First-principles data

γ-tellurium dioxide(100) surface, t_film = 4.3 Å by HISS (remark: doubtful: it includes the strain energy of another functional's geometry) => surface formation energy 0.14 J/m^2
CaZn2Al2(110) surface (P4/nmm), t_film = 8.3 Å by PET-OMat-S (machine-learned potential) => surface formation energy 0.87 J/m^2
Sr3CaZn2(110) surface (P4mm), t_film = 8.1 Å by PBEsol => surface formation energy 0.52 J/m^2
MgScHf(100) surface (P4/nmm), t_film = 6.3 Å by r2SCAN => surface formation energy 1.43 J/m^2
TiV (P4/nmm), (001) surface, 6.4 Å film by HISS (remark: doubtful: it includes the strain energy of another functional's geometry) => surface formation energy 1.47 J/m^2
RuCo2Ni2Al5(110) surface (P4mm), t_film = 4.1 Å by MACE-MPA-0 (machine-learned potential) => surface formation energy 1.94 J/m^2
V3C(010) surface (Cmcm), t_film = 12.6 Å by r2SCAN+rVV10 => surface formation energy 3.36 J/m^2
Rh2Ni3(001) surface (Immm), t_film = 12.8 Å by PET-OMat-S (machine-learned potential) => surface formation energy 2.12 J/m^2
barytocalcite BaCaC2O6(010) surface, t_film = 10.4 Å by MACE-MPA-0 (machine-learned potential) => surface formation energy 0.84 J/m^2
CaLa2Zn(110) surface (P4mm), t_film = 7.7 Å by PBEsol => surface formation energy 0.76 J/m^2
RuPtO4(010) surface (P2_1/c), t_film = 9.0 Å by TM (remark: doubtful: it includes the strain energy of another functional's geometry) => surface formation energy 1.77 J/m^2
MgHg2Te3(100) surface (Cmc2_1), t_film = 6.9 Å by r2SCAN => surface formation energy 0.13 J/m^2
Fe7Pt6(10-11) surface (R-3m), t_film = 8.1 Å by r2SCAN (remark: doubtful: it includes the strain energy of another functional's geometry) => surface formation energy 1.89 J/m^2
CaBi2O4(001) surface (C2/m), t_film = 12.2 Å by HSE06 => surface formation energy 0.19 J/m^2
VRuCoGa(110) surface (P4mm), t_film = 4.2 Å by PBEsol => surface formation energy 2.03 J/m^2
ScMnGe (P4/nmm), (100) surface, 9.5 Å film by HSE06 (remark: doubtful: it includes the strain energy of another functional's geometry) => surface formation energy 1.69 J/m^2
LaAgCuGe2 (I-4m2), (100) surface, 8.5 Å film by r2SCAN+D3(BJ)-ATM+SOC (remark: doubtful: it includes the strain energy of another functional's geometry) => surface formation energy 1.45 J/m^2
Pd7CuAs2(100) surface (I4/mmm), t_film = 4.0 Å by HSE06 (remark: doubtful: it includes the strain energy of another functional's geometry) => surface formation energy 1.07 J/m^2
Ti6O(010) surface (Cmmm), t_film = 4.1 Å by SevenNet-l3i5 (machine-learned potential) => surface formation energy 1.53 J/m^2
Sc3RhCo2Ge3(010) surface (Amm2), t_film = 16.6 Å by HSE06 (remark: doubtful: it includes the strain energy of another functional's geometry) => surface formation energy 2.20 J/m^2
AlB2As3(100) surface (I-4m2), t_film = 3.5 Å by rSCAN (remark: doubtful: it includes the strain energy of another functional's geometry) => surface formation energy 0.67 J/m^2
CdHgTe2(110) surface (I-42d), t_film = 11.5 Å by MACE-MPA-0 (machine-learned potential) => surface formation energy 0.13 J/m^2
YSc2Al (P4mm), (110) surface, 4.7 Å film by LDA (remark: doubtful: it includes the strain energy of another functional's geometry) => surface formation energy 1.31 J/m^2
Al4GaP3As2 (Cm), (010) surface, 7.8 Å film by SevenNet-l3i5 (machine-learned potential) => surface formation energy 0.77 J/m^2
In5P2Sb3(010) surface (Immm), t_film = 8.7 Å by LDA (remark: doubtful: it includes the strain energy of another functional's geometry) => surface formation energy 0.51 J/m^2
vanadium mononitride(110) surface (I4_1md), t_film = 5.6 Å by r2SCAN+rVV10 => surface formation energy 3.68 J/m^2
MnAsSe(001) surface (P2_1/c), t_film = 5.3 Å by HSE06 (remark: doubtful: it includes the strain energy of another functional's geometry) => surface formation energy -0.07 J/m^2
La3Pd2Sn4 (C2/m), (010) surface, 7.0 Å film by PET-OMat-S (machine-learned potential) => surface formation energy 0.85 J/m^2
YGeBi(001) surface (Cmcm), t_film = 6.2 Å by r2SCAN => surface formation energy 0.82 J/m^2
CsZnBr3(001) surface (C2/m), t_film = 5.8 Å by LDA => surface formation energy 0.14 J/m^2
TaNb3Mo(100) surface (P-1), t_film = 10.3 Å by optB88-vdW (remark: doubtful: it includes the strain energy of another functional's geometry) => surface formation energy 2.67 J/m^2
Ru5Rh(001) surface (C2/m), t_film = 8.5 Å by PBEsol => surface formation energy 2.80 J/m^2